{"formula": "ZrCoNiZn", "sg": "No. 22", "xc": "MS0", "remark": "doubtful: it includes the strain energy of another functional's geometry", "ΔHf [eV/atom]": -0.33}
{"formula": "Ta6FeP2", "sg": "No. 189", "xc": "r²SCAN", "ΔHf [eV/atom]": -0.46}
{"formula": "CBr3F3Si", "sg": "No. 12", "xc": "r2SCAN+D3(BJ)", "ΔHf [eV/atom]": -1.42}
{"formula": "WHfS2Se2", "sg": "No. 156", "xc": "LAK", "remark": "doubtful: it includes the strain energy of another functional's geometry", "ΔHf [eV/atom]": -0.98}
{"formula": "BaHgPb", "sg": "No. 194", "xc": "PBEsol+D3(BJ)", "remark": "doubtful: it includes the strain energy of another functional's geometry", "ΔHf [eV/atom]": -0.51}
{"formula": "Ba2ZnSeO6", "sg": "No. 225", "xc": "PBEsol+D3(BJ)", "ΔHf [eV/atom]": -1.95}
{"formula": "Pb4SSe3", "sg": "No. 65", "xc": "GGA-PBEsol", "ΔHf [eV/atom]": -0.53}
{"formula": "LaSc6InN8", "sg": "No. 12", "xc": "DFT-LDA", "remark": "doubtful: it includes the strain energy of another functional's geometry", "ΔHf [eV/atom]": -1.84}
{"formula": "In5N2Sb3", "sg": "Cm", "xc": "optPBE-vdW", "remark": "doubtful: it includes the strain energy of another functional's geometry", "ΔHf [eV/atom]": 0.18}
{"formula": "CuAlBr4", "sg": "No. 82", "xc": "HSE", "ΔHf [eV/atom]": -1.09}
{"formula": "CaO2", "sg": "No. 139", "xc": "HSE", "remark": "doubtful: it includes the strain energy of another functional's geometry", "ΔHf [eV/atom]": -1.89, "experiment": "formation enthalpy = -659 kJ/mol, or -2.28 eV/atom (tetragonal)"}
{"formula": "Co2Ge", "sg": "P-62m", "xc": "GGA-PBEsol", "ΔHf [eV/atom]": -0.13}
{"formula": "CaHfCl6", "sg": "No. 148", "xc": "SCAN", "remark": "doubtful: it includes the strain energy of another functional's geometry", "ΔHf [eV/atom]": -2.35}
{"formula": "Lu2TaNbN4O2", "sg": "No. 6", "xc": "r²SCAN", "ΔHf [eV/atom]": -2.11}
{"formula": "NaCu2VSe4", "sg": "No. 111", "xc": "DFT-LDA", "remark": "doubtful: it includes the strain energy of another functional's geometry", "ΔHf [eV/atom]": -0.53}
{"formula": "La3LuPt4Sn2", "sg": "No. 38", "xc": "SOGGA", "remark": "doubtful: it includes the strain energy of another functional's geometry", "ΔHf [eV/atom]": -1.05}
{"formula": "PbZrSe3", "sg": "Pm-3m", "xc": "GGA-PBEsol", "ΔHf [eV/atom]": -0.67}
{"formula": "VMoFe2As4", "sg": "No. 6", "xc": "GGA-PBEsol", "ΔHf [eV/atom]": -0.30}
{"formula": "Au5FCl4", "sg": "No. 139", "xc": "r²SCAN", "ΔHf [eV/atom]": -0.08}
{"formula": "GdRh5Ga", "sg": "No. 148", "xc": "PBE+U", "ΔHf [eV/atom]": -0.38}
{"formula": "PbSiC2", "sg": "No. 160", "xc": "HSE", "remark": "doubtful: it includes the strain energy of another functional's geometry", "ΔHf [eV/atom]": 1.03}
{"formula": "V2Ni3", "sg": "No. 139", "xc": "RPA@r2SCAN", "ΔHf [eV/atom]": -0.14}
{"formula": "AlTi2C", "sg": "No. 65", "xc": "GGA-PBEsol", "ΔHf [eV/atom]": -0.26}
{"formula": "In2B2As3Bi", "sg": "No. 42", "xc": "RPA@r2SCAN", "ΔHf [eV/atom]": 0.27}
{"formula": "Ca4NiO6", "sg": "No. 167", "xc": "DFT-LDA", "remark": "doubtful: it includes the strain energy of another functional's geometry", "ΔHf [eV/atom]": -2.73}
{"formula": "RuAsS", "sg": "No. 4", "xc": "PET-OMat-S (machine-learned potential)", "ΔHf [eV/atom]": -0.49}
{"formula": "LiZrCoSi", "sg": "No. 216", "xc": "GGA-PBEsol", "ΔHf [eV/atom]": -0.64}
{"formula": "L12 Pt3Ag", "sg": "Pm-3m", "xc": "OFR2", "ΔHf [eV/atom]": 0.01}
{"formula": "LiTiRhGe", "sg": "F-43m", "xc": "DFT-LDA", "ΔHf [eV/atom]": -0.78}
{"formula": "Ba3SrSn2O6", "sg": "No. 164", "xc": "DFT-LDA", "remark": "doubtful: it includes the strain energy of another functional's geometry", "ΔHf [eV/atom]": -2.60}
{"formula": "Cd3Be2Te5", "sg": "No. 44", "xc": "PET-OMat-S (machine-learned potential)", "ΔHf [eV/atom]": -0.39}
{"formula": "Rb2WBr6", "sg": "No. 225", "xc": "GGA-PBEsol", "ΔHf [eV/atom]": -1.17, "experiment": "formation enthalpy = -1106 kJ/mol (single crystal, 298 K)"}